With rev-vdW-DF2, we obtain for substitutional S at a top-layer Si site of the Si-terminated IrSi(011) surface (crystal axes b, a, c in order of increasing length) a height of S relative to the top atomic plane of the clean surface of 0.29 Å, a deviation of the sulfur atom from the regular lattice position of 0.29 Å, a shortest S–Ir distance of 2.45 Å, a shortest S–Si distance of 2.77 Å, a Bader charge of the sulfur atom of -0.33 e and a largest atomic displacement in the host lattice of 0.10 Å.
With DD-PBE0 + transition-state theory with r2SCAN prefactors, we obtain for an O vacancy holding two H in amorphous In-Ga-Zn oxide (In:Ga:Zn = 2:3:1) (mean over sites) (remark: a learned potential made the glass; not checked against measurements; in r2SCAN it would probably ionise first at some sites) a base-10 logarithm of the transition-state-theory rate (per second) of the lowest-barrier H hop between metal neighbors, q = 0, 100 °C of -2.8, a base-10 logarithm of the transition-state-theory rate (per second) of the lowest-barrier H hop between metal neighbors, q = 0, 250 °C of 1.7 and a base-10 logarithm of the transition-state-theory rate (per second) of the lowest-barrier H hop between metal neighbors, q = 0, 400 °C of 4.2.
With optB88-vdW//r2SCAN+rVV10, we obtain for CF3C2H4SH adsorbed on Ru(0001) (clean surface) (1.01 nm² supercell) (remark: not checked against measurements) an adsorption energy for molecular (undissociated) adsorption, negative if favorable of -1.61 eV.
With DFT-r2SCAN, we obtain for a Zn atom (bonded to 5 O; 3.31 Å from the defect) at an O vacancy (charge +2; the missing O was bonded to 1 In, 1 Ga and 1 Zn; nearest metals Zn at 2.0 Å, Ga at 2.3 Å, In at 2.5 Å, Ga at 3.1 Å and Ga at 3.3 Å) in amorphous InGaZnO4 (remark: not checked against measurements; a learned potential made the glass; without the cell's charged background, about 0.2 eV higher per unit of positive charge; with the core hole its sign may differ) an initial-state Zn 1s core-level shift (CLS) from the mean Zn binding energy in the defect-free film of 0.17 eV and an initial-state Zn 1s core-level binding energy shift relative to the same atom in the defect-free structure of 0.13 eV.
Calculations on the elementary step SiCl$_{3}$N(CH$_{3}$)$_{2}$* + * → SiCl$_{2}$N(CH$_{3}$)$_{2}$* + Cl* on C54-TiSi$_{2}$(111) with Si termination with optB88-vdW//rev-vdW-DF2 (remark: not checked against measurements) yield a ΔE$_{rxn}$ (species adsorbed separately) of -0.73 eV.
With binary-encounter-Bethe (BEB) theory on Hartree-Fock orbitals with an ωB97M-V threshold, we obtain for gaseous AlMe2(CH2Ph) (name: (benzyl)dimethylaluminium) (remark: not checked against measurements) a total electron ionization cross section at 70 eV of 24.1 Å², a total electron ionization cross section at 100 eV of 23.2 Å², a total electron ionization cross section at 200 eV of 18.1 Å², a total electron ionization cross section at 500 eV of 10.5 Å² and a total electron ionization cross section at 1000 eV of 6.33 Å².
With PBEsol + a wind-force scattering model, we obtain for the jump of one solute Rh atom into a neighboring Nb vacancy in Nb (space group Im-3m) (2.86 Å jump with fractional vector 0.5, 0.5, 0.5) (remark: the same calculation in r2SCAN missed its lab check; its sign is often wrong in transition metals) an electromigration wind-force coefficient K, Z*$_{wind}$ × ρ, with j parallel to the jump vector (negative = force in the direction of electron flow) of 71 μΩ·cm.
Calculations on an isolated pair of neutral Na and I atoms (lowest electronic state found) with scalar-relativistic r2SCAN yield an ε$_{HOMO}$(R = 0.2 Å) of -1.43 eV, an ε$_{HOMO}$(R = 0.25 Å) of -3.46 eV, an ε$_{HOMO}$(R = 0.3 Å) of -4.75 eV, an ε$_{HOMO}$(R = 0.35 Å) of -1.80 eV, an ε$_{HOMO}$(R = 0.4 Å) of -1.74 eV and an ε$_{HOMO}$(R = 0.45 Å) of -1.82 eV.
With HSE06 + Boltzmann transport with a constant mean free path, we obtain for lutetium nickel silicide (Lu$_{2}$Ni$_{3}$Si$_{5}$) (space group Ibam) (relaxed using the r2SCAN functional, c the shortest axis and b the longest) (remark: the same calculation in r2SCAN missed its lab check) an ordinary low-field Hall coefficient R$_{H}$ for B ∥ a at 295 K (negative for electrons) of 5.12 ×10⁻¹⁰ m³/C, an ordinary R$_{H}$ at 295 K (H ∥ b, low-field limit, negative if electron-like) of 8.92 ×10⁻¹⁰ m³/C, a weak-field ordinary Hall constant at 295 K for a c-axis field (positive if hole-like) of 11.9 ×10⁻¹⁰ m³/C and a directionally averaged low-field Hall coefficient R$_{0}$ at T = 295 K of 8.65 ×10⁻¹⁰ m³/C.
Calculations on the reaction Zn(C2H5)(hfac)* → Zn(hfac)* + C2H5* on Rh(111) (hfac: hexafluoroacetylacetonate) with r2SCAN+rVV10//rev-vdW-DF2 (remark: this method puts whole depositions too far uphill; the slab's lower magnetic state isn't used) yield a ΔE$_{rxn}$ (species adsorbed separately) of -0.11 eV.
Calculations on a Zn atom (neighbours O at 1.96, 1.97 and 2.01 Å; H at 1.75 Å; nearest metal Zn at 2.74 Å; 1.75 Å from the defect) at an O vacancy holding one H (charge +1; as H on metal; the missing O was bonded to 1 In and 3 Zn; nearest metals Zn at 1.9 Å, Zn at 2.0 Å, Zn at 2.2 Å, In at 2.4 Å and Zn at 3.0 Å) in amorphous In-Zn oxide (In:Zn = 1:1) with HSE06 ΔSCF on r2SCAN geometries (remark: not checked against measurements; a learned potential made the glass; without the cell's charged background, about 0.2 eV higher per unit of positive charge) yield a ΔBE(Zn 2p) relative to the Zn mean in the defect-free film of 0.47 eV.
Calculations on the aqueous equilibrium [TiF5(H2O)]⁻ + F⁻ ⇌ [TiF6]²⁻ + H2O with ωB97M-V/C-PCM//B3LYP-D4 with no outer waters (remark: the same calculation in ωB97M-V/SMD missed its lab check) yield a log stability constant (log₁₀ K) at 25 °C of 14.8.
Calculations on the reaction O-H* + O-Hf(NMe2)3* → (O)2Hf(NMe2)2* + HNMe2 (later ligand exchange; following O-H* + Hf(NMe2)4 → O-Hf(NMe2)3* + HNMe2; the grafted Hf is bonded to one O and one OH of the surface) on amorphous Ta$_{2}$O$_{5}$ surface with an OH density of 4.7 nm⁻² (1.27 nm² surface cell) with transition-state theory on rev-vdW-DF2//r2SCAN+rVV10 (remark: r2SCAN+rVV10 missed its lab check on barriers; one patch of a glass that a learned potential made; the products lie above the transition state) yield a log10 of the rate coefficient in s⁻¹ for crossing the barrier from the path's starting point at 100 °C of 4.4, a log10 of the rate coefficient in s⁻¹ for crossing the barrier from the path's starting point at 200 °C of 6.1, a log10 of the rate coefficient in s⁻¹ for crossing the barrier from the path's starting point at 300 °C of 7.3 and a log10 of the rate coefficient in s⁻¹ for crossing the barrier from the path's starting point at 400 °C of 8.1.
Calculations on the reaction Ru(C6H6)(chd) → Ru(C6H6)* + chd (with further changes of bonds; Ru(C6H6)(chd) = (benzene)(1,3-cyclohexadiene)ruthenium) on model SiOCH: methylated a-SiO$_{2}$, 2.8 Si-CH$_{3}$ nm⁻², 1.4 OH nm⁻² (1.45 nm² supercell) with r2SCAN+rVV10 (remark: this method missed its lab check on barriers; a lower path may exist; one patch of a glass that a learned potential made; other bonds change too; the slab may have a lower form) yield a transition-state energy relative to the adsorbed state of 2.13 eV and a transition-state level, with the zero of energy at the separated reactants of 1.30 eV.
With B2GP-PLYP-D3(BJ)//ωB97X-D3(BJ), we obtain for electron-attachment-induced SiH$_{3}$O loss from gas-phase AlH$_{2}$(OSiH$_{3}$) giving AlH$_{2}$⁻ (remark: not checked against measurements) a thermochemical onset at 0 K of 4.96 eV.
With DLPNO-CCSD(T)/CBS//B3LYP-D4 plus ωB97M-V/SMD solvation, we obtain for the aqueous cleavage of the P-O bond of [PH(O)2-OPH(O)2]²⁻ by water (microsolvated by 3 additional waters, in pure water, associative channel) (remark: this method missed its lab check; in ωB97M-V/SMD it lies below a neighboring minimum, so is no barrier from that side; continuum solvation is poor at so high a charge) a G(TS2) − G(separated reactants) for the P–O bond-breaking step at 25 °C of 100.1 kJ mol⁻¹.